Computed values

With r2SCAN meta-GGA, we obtain for the Y5Rh2Te2(100) surface (Cmce, No. 64) a surface energy γ of 0.44 J/m². With r2SCAN meta-GGA, we obtain for the Sr2ZnSi3(012) surface (Fmmm, No. 69) a surface energy γ of 0.74 J/m². Calculations on the Zr4NbGa3(211) surface (I4/mcm, No. 140) with r2SCAN meta-GGA yield a surface energy γ of 1.91 J/m². Calculations on the (11-20) surface of GdCd3 (P63/mmc) with r2SCAN meta-GGA yield a surface energy γ of 0.93 J/m². With r2SCAN meta-GGA, we obtain for the Y2Sc2O(100) surface (P4/mmm, No. 123) a surface energy γ of 1.08 J/m². With r2SCAN meta-GGA, we obtain for the W3Fe2Si3(21-30) surface (P6_3/mcm, No. 193) a surface energy γ of 2.20 J/m². Calculations on the B82-Zr2Al(10-12) surface with r2SCAN meta-GGA yield a surface energy γ of 1.85 J/m². With r2SCAN meta-GGA, we obtain for the PrPt3B(110) surface (P4mm, No. 99) a surface energy γ of 1.47 J/m².